{"compound": "non-crystalline In-Zn oxide of metal composition In:Zn = 1:3", "system": "H atom (neighbours Zn at 1.68 Å (which has 3 O), Zn at 1.78 Å (3 O); nearest O at 2.66 and 2.71 Å; H at 1.98 Å) with the most spin in its sphere at an O vacancy holding two H (charge +1; as two H on metals; the missing O was bonded to 1 In and 3 Zn; nearest metals Zn at 1.9 Å, Zn at 2.1 Å, Zn at 2.2 Å, In at 2.4 Å and Zn at 3.0 Å)", "method": "DFT (r2SCAN)", "remark": "a learned potential made the glass; the structure isn't a minimum in HSE06; this form is never the stable one in HSE06", "Fermi contact term of the ¹H hyperfine interaction [MHz]": 465, "principal value of A(¹H) with the smallest magnitude [MHz]": 464, "¹H HFCC (intermediate-magnitude principal component) [MHz]": 464, "¹H A-tensor principal value (largest by absolute value) [MHz]": 468}
{"compound": "amorphous InGaZnO4 of low density (5.53 g/cm³)", "system": "H atom (neighbours Ga at 1.67 Å (which has 4 O), In at 2.00 Å (5 O); nearest O at 2.46 and 2.53 Å) at an O vacancy holding one H (charge 0; as H on metal; the missing O was bonded to 3 In and 1 Ga; nearest metals Ga at 1.9 Å, In at 2.3 Å, In at 2.5 Å, In at 2.8 Å and In at 2.9 Å)", "method": "LAK on r²SCAN geometries", "remark": "not checked against measurements; a learned potential made the glass; this form is never the stable one in HSE06", "Fermi contact term of the ¹H hyperfine interaction [MHz]": 20.7, "principal value of A(¹H) with the smallest magnitude [MHz]": 18.9, "¹H HFCC (intermediate-magnitude principal component) [MHz]": 19.8, "¹H A-tensor principal value (largest by absolute value) [MHz]": 23.5}
{"compound": "non-crystalline In-Zn oxide of metal composition In:Zn = 1:1", "system": "H atom (neighbours Zn at 1.76 Å (which has 4 O), Zn at 1.85 Å (4 O); nearest O at 2.41 and 2.43 Å) with the most spin in its sphere at interstitial H (charge 0; as H on metal; nearest metals Zn at 1.8 Å, Zn at 1.8 Å, In at 3.6 Å, In at 3.6 Å and Zn at 3.6 Å)", "method": "DFT (r2SCAN)", "remark": "a learned potential made the glass; this form is never the stable one in HSE06", "Fermi contact term of the ¹H hyperfine interaction [MHz]": 811, "principal value of A(¹H) with the smallest magnitude [MHz]": 810, "¹H HFCC (intermediate-magnitude principal component) [MHz]": 811, "¹H A-tensor principal value (largest by absolute value) [MHz]": 812}
{"compound": "non-crystalline In–Ga–Zn oxide with [In]:[Ga]:[Zn] = 1:1:4", "system": "H atom (neighbours Zn at 1.57 Å (which has 3 O), In at 1.95 Å (4 O); nearest O at 2.34 and 2.54 Å) at an O vacancy holding one H (charge 0; as H on metal; the missing O was bonded to 2 In and 2 Zn; nearest metals In at 1.9 Å, In at 2.2 Å, Zn at 2.3 Å, Zn at 2.5 Å and In at 3.5 Å)", "method": "DFT (r2SCAN)", "remark": "not checked against measurements; a learned potential made the glass; it may ionize in a larger cell; this form is never the stable one in HSE06", "Fermi contact term of the ¹H hyperfine interaction [MHz]": 6.3, "principal value of A(¹H) with the smallest magnitude [MHz]": 4.9, "¹H HFCC (intermediate-magnitude principal component) [MHz]": 5.6, "¹H A-tensor principal value (largest by absolute value) [MHz]": 8.5}
{"compound": "amorphous In-Ga oxide (In:Ga = 1:5)", "system": "H atom (neighbours Ga at 1.66 Å (which has 4 O), Ga at 1.77 Å (4 O); nearest O at 2.62 and 2.66 Å) at an O vacancy holding one H (charge 0; as H on metal; the missing O was bonded to 3 Ga; nearest metals Ga at 1.8 Å, Ga at 1.8 Å, Ga at 2.4 Å, Ga at 3.4 Å and Ga at 3.5 Å)", "method": "HSE06 on r²SCAN geometries", "remark": "not checked against measurements; a learned potential made the glass; this form is never the stable one in HSE06", "Fermi contact term of the ¹H hyperfine interaction [MHz]": 5.2, "principal value of A(¹H) with the smallest magnitude [MHz]": 4.1, "¹H HFCC (intermediate-magnitude principal component) [MHz]": 4.6, "¹H A-tensor principal value (largest by absolute value) [MHz]": 6.9}
{"compound": "non-crystalline In-Ga oxide of metal composition In:Ga = 1:1", "system": "H atom (nearest O at 0.968 and 2.16 Å; its O has Ga at 2.15 Å (which has 5 O), Ga at 2.17 Å (5 O), In at 2.31 Å (5 O)) at interstitial H (charge 0; as a hydroxyl; nearest metals Ga at 2.4 Å, Ga at 2.6 Å, In at 2.7 Å, In at 2.8 Å and Ga at 2.8 Å)", "method": "DFT (r2SCAN)", "remark": "not checked against measurements; a learned potential made the glass; this form is never the stable one in HSE06", "Fermi contact term of the ¹H hyperfine interaction [MHz]": -6, "principal value of A(¹H) with the smallest magnitude [MHz]": 1.2, "¹H HFCC (intermediate-magnitude principal component) [MHz]": -4.1, "¹H A-tensor principal value (largest by absolute value) [MHz]": -15.1}
{"compound": "non-crystalline In–Ga–Zn oxide with [In]:[Ga]:[Zn] = 2:1:2", "system": "H that isn't a hydroxyl's at an O vacancy holding one H (charge 0; with one electron trapped on metals)", "method": "LAK on r²SCAN geometries", "remark": "not checked against measurements; a learned potential made the glass; such forms are almost never the stable ones; most sites may ionize in a larger cell", "site-averaged isotropic hyperfine constant of ¹H (5 sites) [MHz]": 59, "lowest isotropic hyperfine constant of ¹H across 5 sites [MHz]": -4, "maximum isotropic ¹H hyperfine coupling constant over 5 sites [MHz]": 106, "standard deviation (1σ) of the ¹H isotropic hyperfine coupling constant over 5 sites [MHz]": 46}
{"compound": "non-crystalline In–Ga–Zn oxide with [In]:[Ga]:[Zn] = 1:1:2", "system": "H atom (neighbours Zn at 1.67 Å (which has 4 O), Zn at 1.71 Å (4 O); nearest O at 2.35 and 2.45 Å) at interstitial H (charge 0; as H on metal; nearest metals Zn at 1.7 Å, Zn at 1.7 Å, Ga at 2.7 Å, Zn at 3.1 Å and In at 3.2 Å)", "method": "DFT (r2SCAN)", "remark": "a learned potential made the glass; the structure isn't a minimum in HSE06; this form is never the stable one in HSE06", "Fermi contact term of the ¹H hyperfine interaction [MHz]": 560, "principal value of A(¹H) with the smallest magnitude [MHz]": 559, "¹H HFCC (intermediate-magnitude principal component) [MHz]": 560, "¹H A-tensor principal value (largest by absolute value) [MHz]": 562}
{"compound": "non-crystalline In–Ga–Zn oxide with [In]:[Ga]:[Zn] = 1:3:2", "system": "H atom (neighbours Zn at 1.65 Å (which has 3 O), In at 2.16 Å (4 O); nearest O at 2.81 and 2.87 Å) at an O vacancy holding one H (charge 0; as H on metal; the missing O was bonded to 1 In, 1 Ga and 1 Zn; nearest metals Zn at 1.9 Å, In at 2.2 Å, Ga at 2.9 Å, Zn at 3.3 Å and Zn at 3.7 Å)", "method": "LAK on r²SCAN geometries", "remark": "not checked against measurements; a learned potential made the glass; this form is never the stable one in HSE06", "Fermi contact term of the ¹H hyperfine interaction [MHz]": 91, "principal value of A(¹H) with the smallest magnitude [MHz]": 88.0, "¹H HFCC (intermediate-magnitude principal component) [MHz]": 89.0, "¹H A-tensor principal value (largest by absolute value) [MHz]": 98.0}
{"compound": "non-crystalline In–Ga–Zn oxide with [In]:[Ga]:[Zn] = 1:3:6", "system": "H atom (neighbours Zn at 1.72 Å (which has 3 O), Zn at 1.76 Å (3 O); nearest O at 2.48 and 2.79 Å) at an O vacancy holding two H (charge +1; as two H on metals; the missing O was bonded to 4 Zn; nearest metals Zn at 1.8 Å, Zn at 2.1 Å, Zn at 2.5 Å, Zn at 2.8 Å and Ga at 3.4 Å)", "method": "DFT (r2SCAN)", "remark": "a learned potential made the glass; the structure isn't a minimum in HSE06; this form is never the stable one in HSE06", "Fermi contact term of the ¹H hyperfine interaction [MHz]": 312, "principal value of A(¹H) with the smallest magnitude [MHz]": 310, "¹H HFCC (intermediate-magnitude principal component) [MHz]": 312, "¹H A-tensor principal value (largest by absolute value) [MHz]": 313}
{"compound": "amorphous In-Ga-Zn oxide (In:Ga:Zn = 5:1:6)", "system": "H atom (neighbours Zn at 1.71 Å (which has 4 O); nearest O at 2.17 and 2.43 Å) with the most spin in its sphere at an O vacancy holding two H (charge +1; as two H on metals; the missing O was bonded to 2 In and 1 Ga; nearest metals Ga at 1.7 Å, In at 2.1 Å, Zn at 3.1 Å, In at 3.3 Å and Zn at 3.3 Å)", "method": "LAK on r²SCAN geometries", "remark": "a learned potential made the glass; the structure isn't a minimum in HSE06; this form is never the stable one in HSE06", "Fermi contact term of the ¹H hyperfine interaction [MHz]": 880, "principal value of A(¹H) with the smallest magnitude [MHz]": 876, "¹H HFCC (intermediate-magnitude principal component) [MHz]": 881, "¹H A-tensor principal value (largest by absolute value) [MHz]": 883}
{"compound": "non-crystalline In–Ga–Zn oxide with [In]:[Ga]:[Zn] = 2:1:1", "system": "H that isn't a hydroxyl's at an O vacancy holding one H (charge 0; with one electron trapped on metals)", "method": "DFT (r2SCAN)", "remark": "not checked against measurements; a learned potential made the glass; such forms are almost never the stable ones; some sites may ionize in a larger cell; some sites ionize in HSE06", "site-averaged isotropic hyperfine constant of ¹H (4 sites) [MHz]": 89, "lowest isotropic hyperfine constant of ¹H across 4 sites [MHz]": 11, "maximum isotropic ¹H hyperfine coupling constant over 4 sites [MHz]": 238, "standard deviation (1σ) of the ¹H isotropic hyperfine coupling constant over 4 sites [MHz]": 106}
{"compound": "amorphous Ga-Zn oxide (Ga:Zn = 5:1)", "system": "H atom (neighbours Ga at 1.59 Å (which has 4 O); nearest O at 2.53 and 2.57 Å) at an O vacancy holding one H (charge 0; as H on metal; the missing O was bonded to 3 Ga; nearest metals Ga at 1.6 Å, Ga at 1.7 Å, Ga at 1.9 Å, Zn at 3.2 Å and Ga at 3.3 Å)", "method": "LAK on r²SCAN geometries", "remark": "not checked against measurements; a learned potential made the glass; this form is never the stable one in HSE06", "Fermi contact term of the ¹H hyperfine interaction [MHz]": 14.8, "principal value of A(¹H) with the smallest magnitude [MHz]": 12.7, "¹H HFCC (intermediate-magnitude principal component) [MHz]": 12.7, "¹H A-tensor principal value (largest by absolute value) [MHz]": 19.1}
{"compound": "non-crystalline In–Ga–Zn oxide with [In]:[Ga]:[Zn] = 3:1:2", "system": "H atom (neighbours In at 2.40 Å (which has 5 O); nearest O at 2.40 and 2.58 Å) with the most spin in its sphere at interstitial H (charge 0; as H on metal; nearest metals In at 2.4 Å, Zn at 2.7 Å, Zn at 2.8 Å, Zn at 3.0 Å and In at 3.1 Å)", "method": "DFT (r2SCAN)", "remark": "a learned potential made the glass; the structure isn't a minimum in HSE06; this form is never the stable one in HSE06", "Fermi contact term of the ¹H hyperfine interaction [MHz]": 1289, "principal value of A(¹H) with the smallest magnitude [MHz]": 1286, "¹H HFCC (intermediate-magnitude principal component) [MHz]": 1290, "¹H A-tensor principal value (largest by absolute value) [MHz]": 1291}
{"compound": "amorphous Ga-Zn oxide (Ga:Zn = 2:1)", "system": "H atom (neighbours Zn at 1.71 Å (which has 3 O), Ga at 1.76 Å (4 O); nearest O at 2.45 and 2.56 Å) at an O vacancy holding one H (charge 0; as H on metal; the missing O was bonded to 2 Ga and 2 Zn; nearest metals Zn at 1.7 Å, Ga at 2.1 Å, Zn at 2.4 Å, Ga at 2.5 Å and Ga at 3.5 Å)", "method": "HSE06 on r²SCAN geometries", "remark": "not checked against measurements; a learned potential made the glass; this form is never the stable one in HSE06", "Fermi contact term of the ¹H hyperfine interaction [MHz]": 2.9, "principal value of A(¹H) with the smallest magnitude [MHz]": 1.8, "¹H HFCC (intermediate-magnitude principal component) [MHz]": 2.1, "¹H A-tensor principal value (largest by absolute value) [MHz]": 4.8}
{"compound": "non-crystalline Ga-Zn oxide of metal composition Ga:Zn = 1:2", "system": "H atom (neighbours Zn at 1.85 Å (which has 4 O), Zn at 1.86 Å (4 O); nearest O at 2.37 and 2.47 Å) with the most spin in its sphere at interstitial H (charge 0; as H on metal; nearest metals Zn at 1.9 Å, Zn at 1.9 Å, Zn at 2.8 Å, Ga at 2.9 Å and Ga at 3.4 Å)", "method": "LAK on r²SCAN geometries", "remark": "a learned potential made the glass; the structure isn't a minimum in HSE06; this form is never the stable one in HSE06", "Fermi contact term of the ¹H hyperfine interaction [MHz]": 903, "principal value of A(¹H) with the smallest magnitude [MHz]": 901, "¹H HFCC (intermediate-magnitude principal component) [MHz]": 903, "¹H A-tensor principal value (largest by absolute value) [MHz]": 906}
{"compound": "amorphous Ga-Zn oxide (Ga:Zn = 1:1)", "system": "H atom (neighbours Zn at 1.76 Å (which has 4 O); nearest O at 2.22 and 2.44 Å) with the most spin in its sphere at interstitial H (charge 0; as H on metal; nearest metals Zn at 1.8 Å, Ga at 2.6 Å, Ga at 2.7 Å, Ga at 2.8 Å and Ga at 2.9 Å)", "method": "LAK on r²SCAN geometries", "remark": "a learned potential made the glass; this form is never the stable one in HSE06", "Fermi contact term of the ¹H hyperfine interaction [MHz]": 1082, "principal value of A(¹H) with the smallest magnitude [MHz]": 1077, "¹H HFCC (intermediate-magnitude principal component) [MHz]": 1083, "¹H A-tensor principal value (largest by absolute value) [MHz]": 1085}
{"compound": "Ga2O3 in the amorphous phase", "system": "H atom (neighbours Ga at 1.77 Å (which has 4 O), Ga at 1.94 Å (4 O); nearest O at 1.54 and 2.28 Å) at interstitial H (charge 0; as H on metal; nearest metals Ga at 1.8 Å, Ga at 1.9 Å, Ga at 2.4 Å, Ga at 2.9 Å and Ga at 3.0 Å)", "method": "DFT (r2SCAN)", "remark": "a learned potential made the glass; the structure isn't a minimum in HSE06; this form is never the stable one in HSE06", "Fermi contact term of the ¹H hyperfine interaction [MHz]": 839, "principal value of A(¹H) with the smallest magnitude [MHz]": 830, "¹H HFCC (intermediate-magnitude principal component) [MHz]": 836, "¹H A-tensor principal value (largest by absolute value) [MHz]": 851}
{"compound": "non-crystalline In–Ga–Zn oxide with [In]:[Ga]:[Zn] = 4:2:3", "system": "H atom (neighbours Zn at 1.80 Å (which has 4 O), In at 2.04 Å (5 O); nearest O at 2.31 and 2.46 Å) at interstitial H (charge 0; as H on metal; nearest metals Zn at 1.8 Å, In at 2.0 Å, Zn at 3.1 Å, In at 3.1 Å and Zn at 3.1 Å)", "method": "LAK on r²SCAN geometries", "remark": "a learned potential made the glass; the structure isn't a minimum in HSE06; this form is never the stable one in HSE06", "Fermi contact term of the ¹H hyperfine interaction [MHz]": 568, "principal value of A(¹H) with the smallest magnitude [MHz]": 566, "¹H HFCC (intermediate-magnitude principal component) [MHz]": 566, "¹H A-tensor principal value (largest by absolute value) [MHz]": 573}
{"compound": "non-crystalline In-Ga oxide of metal composition In:Ga = 3:1", "system": "H atom (neighbours Ga at 1.68 Å (which has 4 O), In at 1.88 Å (4 O); nearest O at 2.43 and 2.44 Å) at an O vacancy holding one H (charge 0; as H on metal; the missing O was bonded to 2 In and 1 Ga; nearest metals In at 2.0 Å, In at 2.1 Å, In at 3.4 Å, In at 3.5 Å and In at 3.7 Å)", "method": "HSE06 on r²SCAN geometries", "remark": "not checked against measurements; a learned potential made the glass; this form is never the stable one in HSE06", "Fermi contact term of the ¹H hyperfine interaction [MHz]": 9.5, "principal value of A(¹H) with the smallest magnitude [MHz]": 8.1, "¹H HFCC (intermediate-magnitude principal component) [MHz]": 8.3, "¹H A-tensor principal value (largest by absolute value) [MHz]": 12.1}
{"compound": "non-crystalline In–Ga–Zn oxide with [In]:[Ga]:[Zn] = 2:1:3", "system": "H atom (neighbours Zn at 1.70 Å (which has 4 O), In at 2.02 Å (5 O); nearest O at 2.28 and 2.49 Å) with the most spin in its sphere at interstitial H (charge 0; as H on metal; nearest metals Zn at 1.7 Å, In at 2.0 Å, Zn at 2.8 Å, Zn at 2.9 Å and Zn at 3.0 Å)", "method": "LAK on r²SCAN geometries", "remark": "a learned potential made the glass; the structure isn't a minimum in HSE06; this form is never the stable one in HSE06", "Fermi contact term of the ¹H hyperfine interaction [MHz]": 672, "principal value of A(¹H) with the smallest magnitude [MHz]": 670, "¹H HFCC (intermediate-magnitude principal component) [MHz]": 671, "¹H A-tensor principal value (largest by absolute value) [MHz]": 676}